We ran SevenNet-l3i5 (machine-learned potential) on hexagonal TaAuAl (space group P63/mmc) and found that its E_form is -0.28 eV per atom.

We ran PET-OMAD-S (machine-learned potential) on rhombohedral TlIrS2 (space group R-3m) and found that its E_form is -0.39 eV per atom.